- AuMoZr$_2$ (P4/mmm, #123), neutral Mo$_\text{Zr}$, supercell size: 32 atoms: PBEsol N(E) within ~0.4 eV of E$_F$ 0.791 states/eV per atom
- UIr2Si2 (I4/mmm), Sr substituting for U, 1 in 6: MS-B86bl N(E) within ~0.4 eV of E$_F$ 0.790 states/eV per atom, DOS spin polarization near E$_F$ 6.77 %, total spin magnetic moment of the cell 2.295 μB, largest local magnetic moment (spin contribution) 1.933 μB
- YCo2SiP (I4mm): MS-B86bl N(E) within ~0.4 eV of E$_F$ 0.532 states/eV per atom, DOS spin polarization near E$_F$ 32.40 %, largest local magnetic moment (spin contribution) 0.385 μB
- AgNb$_2$F$_{12}$ (P$\bar{1}$, #2): rVV10 N(E) within ~0.4 eV of E$_F$ 0.214 states/eV per atom, Voigt–Reuss–Hill shear modulus 7.99 GPa, E$_{Hill}$ 20.86 GPa, Poisson's ratio (Voigt–Reuss–Hill average) 0.306
- 1T-palladium diselenide: LDA N(E) within ~0.4 eV of E$_F$ 0.405 states/eV per atom
- Al$_5$Cu$_5$Ag$_2$ (P3m1, #156), Ni$_\text{Ag}$ (next to 9 Ag and 3 Cu), 1 in every 8 substituted: PBEsol N(E) within ~0.4 eV of E$_F$ 0.348 states/eV per atom
- L12 Rh$_3$Nb, Ca$_\text{Nb}$, 25% Ca substitution: HISS N(E) within ~0.4 eV of E$_F$ 0.492 states/eV per atom
- RuLiO$_3$ (C2/m, #12), neutral V$_\text{O}$ (site 1 of 2), supercell size: 30 atoms: PBEsol N(E) within ~0.4 eV of E$_F$ 0.512 states/eV per atom